DFT results

According to DFT-r2SCAN, Zn2Mo2C (space group P63/mmc, No. 194) has a density of 7.669 g/cm³, a mean distance to the nearest neighbour of 2.318 Å, a lattice constant a of 2.989 Å, a lattice constant c of 18.73 Å and a mean distance from the Zn site to its 10 nearest neighbours of 2.890 Å.